First-principles data

* zinc-blende Si₀.₅Ge₀.₅, Si-site vacancy (VSi), an ordered alloy, charge -2, spin 1, about C3v symmetry, nucleus: Si with 4 Ge at 2.40 to 2.41 Å, 2.41 Å from the atom with the most spin, mean of 3 alike: DD-PBE0 on HSE06 geometries (remark: the ground state is unsure) spin density integrated over the atom's Voronoi cell 0.030 electrons
* surface reaction O₂(ads) → 2 O(ads) on Ir(111) with 1.9 preadsorbed EtCp ligands per nm², 1.61 nm² cell: rev-vdW-DF2 (remark: this method missed its lab check on clean surfaces' barriers; the clean surface's cell may differ in width) TS energy shift, covered minus clean surface, gas-referenced -0.13 eV
* reactant complex of the gas-phase oxidative addition CoCp(CO) + H2O → CoHCp(OH)(CO), triplet: ωB97M-V//ωB97X-D3(BJ) (remark: not checked against measurements) H − H(separated reactants) at 298 K -31.7 kJ/mol
* the gas-phase dissociative ionization e⁻ + MoOCl(OtBu) → MoO(OtBu) + Cl⁺ + 2 e⁻: PBE0-D3(BJ)//ωB97X-D3(BJ) (remark: not checked against measurements) thermochemical threshold at 0 K 17.29 eV
* clean Mo(110), reaction [C4H10N]* + MoO2Cl2 → Cl* + [C4H10N]MoO2Cl* at a full inhibitor layer of butylamine (bound by BuNH2 → C4H10N* + ½ H2; 5.9 per nm²), 1.54 nm² cell, gas at 10 Pa: transition-state theory on rev-vdW-DF2//r²SCAN+rVV10 (remark: not checked against measurements; from a constrained structure, not a true saddle; the adsorbed precursor is ionized, so this holds only at about one per cell; the top may be a constrained point on the way into the layer; with estimated vibrations) log10 of the rate constant from the adsorbed state in s⁻¹ at 400 °C -8.4
* amorphous HfO2 with 6.7 OH per nm², imidazole adsorbed, 1.19 nm² cell: optB88-vdW//r²SCAN+rVV10 (remark: not checked against measurements; one patch of a glass that a learned potential made) adsorption energy of the intact molecule, negative when bound -1.53 eV
* Ni2Al3 (P-3m1), Ru on Ni's site: LAK + defect scattering theory (remark: not checked against measurements) Tr(Δρ0)/(3c) (c → 0) 9.17 μΩ cm per at.%
* interstitial H in amorphous Ga-Zn oxide (Ga:Zn = 2:1), mean over O sites bonded to 3 Ga: r2SCAN (remark: a learned potential made the glass; not checked against measurements) energy referenced to the average over O sites, charge +1 0.16 eV
* fluorinated wurtzite ZnO (101̄0) surface with an F coverage of 11.9 nm⁻², reaction Zn(CF3COO)* + F* → Zn vacancy + ZnF(CF3COO)(g) at a top Zn atom (originally bonded to 4 F and 1 O), 1.34 nm² cell: ωB97M-V//r²SCAN+rVV10 (remark: not checked against measurements; the surface is metastable, as it has a lower form) desorption energy of the etching product 2.84 eV
* substitutional Mo (Ni site) at the (110) twin boundary of NiSi in the MnP structure, 1.47 solute atoms per nm²: PBEsol + Landauer transport (remark: the same calculation in r2SCAN missed its lab check on pure metals' clean boundaries; may not be converged) solute-induced increase in specific grain boundary resistance 0.41 fΩ m², ASR (area-specific resistance) 1.56 fΩ m², mean reflection coefficient for electrons 49.1 %, ballistic Landauer conductance per unit area 0.3142 ×10¹⁵ S/m²
* Ru(0001) with one hcp-bound O atom per four top-layer Ru atoms (2×2 periodicity), C atom (in C3H9Si; bonded to 3 H and Si; one of 3 alike) of reacted SiMe3Cl (split into C3H9Si (on O) and Cl (on Ru)), coverage 0.99 per nm²: RPBE ΔSCF on r²SCAN+rVV10 geometries (remark: its lab check passed, but had no case like this; other products may be lower) C 1s binding energy (referenced to the Fermi level, calibrated to one measured line) 283.95 eV
* amorphous InGaZnO4 (cooled at 270 K/ps), Ga atom (bonded to 4 O; 2.51 Å from the defect) at an O vacancy (charge +2; the missing O was bonded to 1 In, 1 Ga and 1 Zn; nearest metals In at 1.9 Å, Zn at 2.0 Å, Ga at 2.5 Å, Ga at 3.1 Å and Ga at 3.3 Å): r2SCAN (remark: not checked against measurements; a learned potential made the glass; without the cell's charged background, about 0.2 eV higher per unit of positive charge; with the core hole its sign may differ) Ga 1s XPS binding energy shift (initial-state approximation) referenced to the mean of all Ga sites in the defect-free film 0.00 eV, initial-state contribution to the Ga 1s binding energy shift, referenced to the same atom with no defect present 0.13 eV